{"compound": "TlAgFe2Cl8", "space_group": "R-3, #148", "method": "HSE", "calculated minimum vertical gap between the valence and conduction bands [eV]": 2.87, "calculated fundamental gap including spin–orbit effects [eV]": 2.83}
{"compound": "C6H3OP", "space_group": "Pnma, #62", "method": "HSE", "calculated minimum vertical gap between the valence and conduction bands [eV]": 4.75, "calculated fundamental gap including spin–orbit effects [eV]": 4.75}
{"compound": "Cs8As2Te", "space_group": "Immm, #71", "method": "HSE", "calculated minimum vertical gap between the valence and conduction bands [eV]": 1.23, "calculated fundamental gap including spin–orbit effects [eV]": 0.96, "calculated minimum vertical band gap in the presence of SOC [eV]": 1.20}
{"compound": "C10H5ClO3", "space_group": "P-1, #2", "method": "HSE", "calculated minimum vertical gap between the valence and conduction bands [eV]": 3.93, "calculated fundamental gap including spin–orbit effects [eV]": 3.86}